According to PBEsol on r²SCAN geometries, Sn in solid solution in dititanium nitride in P42/mnm, no. 136 (rich limits set by the pure elements or spontaneous vacancies, ignoring other compounds) (remark: the same calculation in r2SCAN missed its lab check; this route is in doubt) has a Q (V_Ti mechanism, equilibrium, Ti-rich, from the most stable site) of 5.14 eV and an activation energy for Ti-vacancy-mediated diffusion at equilibrium under N-rich conditions, referenced to the most stable site of 2.93 eV.